With PBEsol (partly with r2SCAN force constants) + T-matrix and Boltzmann transport, we obtain for a Sb dopant on a Ga site in α-gallium sesquioxide (space group R-3c, no. 167) (charge state 0, orientational average) (remark: the same calculation in r2SCAN missed its lab check) a lattice thermal conductivity at 300 K for a defect concentration of 1 × 10¹⁷ cm⁻³ of 15.2 W/m·K, a 300 K lattice thermal conductivity at a defect density of 1E18 cm-3 of 15.2 W/m·K, a κ_ph (T = 300 K, n_def = 1 × 10¹⁹ cm⁻³) of 14.9 W/m·K, a lattice thermal conductivity at 300 K for a defect concentration of 1 × 10²⁰ cm⁻³ of 13.0 W/m·K and a 300 K lattice thermal conductivity at a defect density of 1E21 cm-3 of 8.12 W/m·K.
Calculations on the N vacancy in hexagonal indium mononitride (charge state +3, free-carrier scattering neglected, directionally averaged) with r2SCAN + T-matrix and Boltzmann transport (remark: this method missed its lab check on dopants that give free carriers; the defect's scattering is probably a little low; a lower structure may have been missed; this charge state may not be the stable one) yield a lattice thermal conductivity at 300 K for a defect concentration of 1 × 10¹⁷ cm⁻³ of 117 W/m·K, a 300 K lattice thermal conductivity at a defect density of 1E18 cm-3 of 112 W/m·K, a κ_ph (T = 300 K, n_def = 1 × 10¹⁹ cm⁻³) of 87.5 W/m·K, a lattice thermal conductivity at 300 K for a defect concentration of 1 × 10²⁰ cm⁻³ of 39.7 W/m·K and a 300 K lattice thermal conductivity at a defect density of 1E21 cm-3 of 12.0 W/m·K.
With r2SCAN + T-matrix and Boltzmann transport, we obtain for a vanadium dopant on an Al site in wurtzite aluminium nitride (space group P63mc, no. 186) (charge q = 0, 2S = 2, n_def = 1×10²⁰ cm⁻³, direction-averaged) (remark: this method missed its lab check; leaves out scattering by the defect's spin or reorientation) a κ_lat at 300 K with the defects modeled as pure mass disorder of 246 W/m·K and a κ_L (300 K, defect IFC perturbation only) of 251 W/m·K.
With r2SCAN + T-matrix and Boltzmann transport, we obtain for a N dopant on an O site in corundum (aluminum(III) oxide) (neutral defect, S = 1/2, concentration 1 × 10²⁰ cm⁻³, directionally averaged) (remark: this method missed its lab check; leaves out scattering by the defect's spin or reorientation) a lattice thermal conductivity at 300 K with a boundary scattering length of 20 nm of 12.9 W/m·K, a lattice thermal conductivity at 300 K with a boundary scattering length of 100 nm of 21.9 W/m·K and a lattice thermal conductivity at 300 K with a boundary scattering length of 1000 nm of 32.5 W/m·K.
Calculations on a Ca dopant on a Si site in 4H-carborundum (4H polytype, quasicubic silicon site, -2 charge state, defect density 1 × 10²⁰ cm⁻³, without phonon-electron scattering, orientational average) with r2SCAN + T-matrix and Boltzmann transport (remark: this method missed its lab check on dopants that give free carriers; the defect's scattering is probably a little low) yield a κ_L (300 K, defect IFC perturbation only) of 196 W/m·K.
Calculations on interstitial Zn in wurtzite GaN (space group P63mc) (charge +2, no free-carrier scattering, 1e20 defects/cm³) with HSE06 (partly with r2SCAN force constants) + T-matrix and Boltzmann transport (remark: the same calculation in r2SCAN missed its lab check on dopants that give free carriers; the defect's scattering is probably a little low) yield a κ_L (⊥ c, 300 K) of 103 W/m·K and a lattice thermal conductivity along the c axis at 300 K of 96.2 W/m·K.
Calculations on Au on In's site in zinc-blende InP (space group F-43m) (charge -2, no free-carrier scattering) with HSE06 (partly with r2SCAN force constants) + T-matrix and Boltzmann transport (remark: the same calculation in r2SCAN missed its lab check on dopants that give free carriers; the defect's scattering is probably a little low) yield a lattice thermal conductivity at 300 K for a defect concentration of 1 × 10¹⁷ cm⁻³ of 70.5 W/m·K, a 300 K lattice thermal conductivity at a defect density of 1E18 cm-3 of 63.8 W/m·K, a κ_ph (T = 300 K, n_def = 1 × 10¹⁹ cm⁻³) of 46.9 W/m·K, a lattice thermal conductivity at 300 K for a defect concentration of 1 × 10²⁰ cm⁻³ of 24.1 W/m·K and a 300 K lattice thermal conductivity at a defect density of 1E21 cm-3 of 10.1 W/m·K.
Calculations on S on Si's site in diamond cubic Si (space group Fd-3m) (charge +1, 1 unpaired electron, no free-carrier scattering, 1e20 defects/cm³) with r2SCAN + T-matrix and Boltzmann transport (remark: this method missed its lab check on dopants that give free carriers; leaves out scattering by the defect's spin or reorientation) yield a lattice thermal conductivity at 300 K with a boundary scattering length of 20 nm of 13.3 W/m·K, a lattice thermal conductivity at 300 K with a boundary scattering length of 100 nm of 23.7 W/m·K and a lattice thermal conductivity at 300 K with a boundary scattering length of 1000 nm of 32.9 W/m·K.
Calculations on substitutional Co in C (carbon) (space group Fd-3m, no. 227) (q = +1, without phonon-carrier scattering) with r2SCAN + T-matrix and Boltzmann transport (remark: this method missed its lab check on dopants that give free carriers; rough, as it's largely extrapolated to long waves) yield a 300 K lattice thermal conductivity at a defect density of 1E21 cm-3 of 190 W/m·K.
Calculations on substitutional O in diamond-cubic germanium (space group Fd-3m, no. 227) (1×10²⁰ cm⁻³ neutral defects, O displaced from the lattice site after relaxation) with HSE06 (partly with r2SCAN force constants) + T-matrix and Boltzmann transport (remark: the same calculation in r2SCAN missed its lab check; from a small supercell, whose images affect the defect strongly; rough, as an atom is too loosely held to be harmonic; rough, as it relaxed to another structure than r2SCAN's; that move may be an artifact of one k-point; rough, as its distortion may be an artifact of one k-point) yield a κ_lat at 300 K with the defects modeled as pure mass disorder of 57.7 W/m·K and a κ_L (300 K, defect IFC perturbation only) of 18.5 W/m·K.
With PBEsol (partly with r2SCAN force constants) + T-matrix and Boltzmann transport, we obtain for a P dopant on an In site in ZnInGaO4 (IGZO) (space group R3m, no. 160) (ordered host, defect charge +2, defect density 1E20/cm³, carrier scattering of phonons omitted, direction-averaged) (remark: the same calculation in r2SCAN missed its lab check on dopants that give free carriers; the defect's scattering is probably a little low; the real, disordered material conducts heat much less well) a κ_L (300 K, defect IFC perturbation only) of 19.6 W/m·K.
With HSE06 (partly with r2SCAN force constants) + T-matrix and Boltzmann transport, we obtain for a Si dopant on an As site in cubic boron monoarsenide (space group F-43m, no. 216) (charge -1, defect conc. 1E20 cm-3, w/o free-carrier scattering) (remark: the same calculation in r2SCAN missed its lab check on dopants that give free carriers) a κ_lat at 300 K with the defects modeled as pure mass disorder of 274 W/m·K and a κ_L (300 K, defect IFC perturbation only) of 930 W/m·K.
With PBEsol (partly with r2SCAN force constants) + T-matrix and Boltzmann transport, we obtain for a Br dopant on a Ge site in zinc blende GeSi (modeled as ordered, charge state q = +1, no phonon scattering by electrons or holes) (remark: the same calculation in r2SCAN missed its lab check on dopants that give free carriers; rough, as its electronic state depends on the k-points; the real, disordered material conducts heat much less well) a lattice thermal conductivity at 300 K for a defect concentration of 1 × 10¹⁷ cm⁻³ of 107 W/m·K, a 300 K lattice thermal conductivity at a defect density of 1E18 cm-3 of 98.4 W/m·K, a κ_ph (T = 300 K, n_def = 1 × 10¹⁹ cm⁻³) of 70.7 W/m·K, a lattice thermal conductivity at 300 K for a defect concentration of 1 × 10²⁰ cm⁻³ of 33.2 W/m·K and a 300 K lattice thermal conductivity at a defect density of 1E21 cm-3 of 11.7 W/m·K.
Calculations on Fe in an interstitial position in cubic diindium trioxide (charge state +2, 4 unpaired electrons, free-carrier scattering neglected, defect concentration 1 × 10²⁰ cm⁻³) with PBEsol (partly with r2SCAN force constants) + T-matrix and Boltzmann transport (remark: the same calculation in r2SCAN missed its lab check on dopants that give free carriers; the defect's scattering is probably a little low; leaves out scattering by the defect's spin or reorientation; may not be converged in the phonon mesh; rough, as an atom is too loosely held to be harmonic) yield a lattice thermal conductivity at 300 K with defect scattering from force-constant changes only (defect mass neglected) of 8.22 W/m·K.
With r2SCAN + T-matrix and Boltzmann transport, we obtain for Rh on Mg's site in MgO (space group Fm-3m) (charge +1, no free-carrier scattering, 1e20 defects/cm³) (remark: this method missed its lab check on dopants that give free carriers; the defect's scattering is probably a little low) a lattice thermal conductivity at 300 K with a boundary scattering length of 20 nm of 17.0 W/m·K, a lattice thermal conductivity at 300 K with a boundary scattering length of 100 nm of 26.0 W/m·K and a lattice thermal conductivity at 300 K with a boundary scattering length of 1000 nm of 34.1 W/m·K.
With r2SCAN + T-matrix and Boltzmann transport, we obtain for O on As's site in zinc-blende GaAs (space group F-43m) (charge +1, no free-carrier scattering) (remark: this method missed its lab check on dopants that give free carriers; the defect's scattering is probably a little low) a lattice thermal conductivity at 300 K for a defect concentration of 1 × 10¹⁷ cm⁻³ of 42.5 W/m·K, a 300 K lattice thermal conductivity at a defect density of 1E18 cm-3 of 41.8 W/m·K, a κ_ph (T = 300 K, n_def = 1 × 10¹⁹ cm⁻³) of 36.8 W/m·K, a lattice thermal conductivity at 300 K for a defect concentration of 1 × 10²⁰ cm⁻³ of 21.4 W/m·K and a 300 K lattice thermal conductivity at a defect density of 1E21 cm-3 of 8.15 W/m·K.